First-principles data

Crystal & Symmetry & System & Functional & Result \\
\hline
zirconium molybdenum germanide (ZrMoGe) & No. 62 & (100) slab, 14.0 Å thin film & HSE & calculated electronic band gap 0.00 eV \\
manganese tin sulfide (MnSnS3) & No. 11 & - & rev-vdW-DF2 & volume per atom 23.2 Å3/atom \\